Calculated properties

Task: estimate the r2SCAN meta-GGA result for In5IrRh4 in P4/mmm.
Answer: Fermi-level density of states g(E_F) in the presence of SOC 0.31 per eV per atom